Compound	Case	Functional	Remark	min. Zn-Mo bond length (to surface) [Å]	Maximum bond length r_max(Zn–Mo_surf) [Å]	Height h above the top non-H atom of the adsorbate-free slab [Å]
Mo(110) (clean surface)	Zn atom (bonded to 4 Mo of the surface) of the adsorbed product of the step ZnEt* → Zn* + Et* (earlier: ZnEt2 dissociates at its bond to Et), θ = 0.89 nm⁻²	r2SCAN+rVV10	the product may have lower forms	2.57	2.97	2.0